Computed values

CoFe, slab model of the (110) surface, approximately 8 Å thick, with Al on the outermost Fe sites by LDA -> density of states within about 0.2 eV of the Fermi level 0.743 states/eV per atom, spin polarisation near the Fermi level -18.93 %, largest spin moment on one atom 2.553 μB
C2WZr, slab model of the (11-20) surface, approximately 9 Å thick, indexed in the ordered unit cell, with Nb on the outermost W sites by LDA -> density of states within about 0.2 eV of the Fermi level 0.515 states/eV per atom
epsilon-Cu3Sn in Pmmn, No. 59 by PBE -> density of states within about 0.2 eV of the Fermi level 0.266 states/eV per atom
Ca3Hg2 in P4/mbm, (100) surface, 8.4 Å film by PBE -> density of states within about 0.2 eV of the Fermi level 0.692 states/eV per atom
C3NbTa2 in P-3m1, No. 164, (10-10) surface plane, film thickness 8.2 Å by LDA -> density of states within about 0.2 eV of the Fermi level 0.381 states/eV per atom
hcp Hf in P63/mmc, (10-10) surface, 11.1 Å film by r2SCAN -> density of states within about 0.2 eV of the Fermi level 1.278 states/eV per atom
ordered Sn0.5Ge0.5 in P63mc, No. 186 by r2SCAN (remark: doubtful) -> density of states within about 0.2 eV of the Fermi level 0.016 states/eV per atom
α-Zr in P63/mmc by PW91 -> density of states within about 0.2 eV of the Fermi level 1.038 states/eV per atom, mean Fermi velocity 2.854 10⁵ m/s